beta-Ga2O3 [C2/m], Tc on Ga's site, charge +1, spin 3/2, on the Ga site with 6 O at a mean 2.00 Å, about Cs symmetry, nucleus: Ga with 6 O at 1.92 to 2.13 Å, 3.1 Å from the atom with the most spin, mean of 2 alike | PBEsol on HSE06 geometries | CQ(⁶⁹Ga) 11.0 MHz | N↑ − N↓ in the atom's Voronoi cell 0.012 electrons
hexagonal gallium nitride, In–Cd complex (In_Ga–Cd_Ga), charge 0, spin 1/2, about Cs symmetry, nucleus: Ga with 4 N at 1.93 to 1.95 Å, 1.94 Å from the atom with the most spin | r2SCAN on HSE06 geometries | CQ(⁶⁹Ga) 10.2 MHz | N↑ − N↓ in the atom's Voronoi cell -0.006 electrons